[GGA-PBEsol] ZrTa2C3 (P-3m1): phonon-limited resistivity at 300 K = 17 μΩ cm
[r²SCAN] HgPb4 (R-3m): phonon-limited resistivity at 300 K = 39 μΩ cm
[r²SCAN] Sc4TaN5 (C2/m): phonon-limited resistivity at 300 K = 19 μΩ cm
[r²SCAN] CsCl-type LiAg: phonon-limited resistivity at 300 K = 8 μΩ cm
[r²SCAN] Ho4BBr5 (C2/m): phonon-limited resistivity at 300 K = 99 μΩ cm
[GGA-PBEsol] Ca3ZnO (I4/mcm): phonon-limited resistivity at 300 K = 48 μΩ cm
[GGA-PBEsol] Ti3NiAl2N (Fd-3m): phonon-limited resistivity at 300 K = 81 μΩ cm
[r²SCAN] DyPtSi (Pnma): phonon-limited resistivity at 300 K = 35 μΩ cm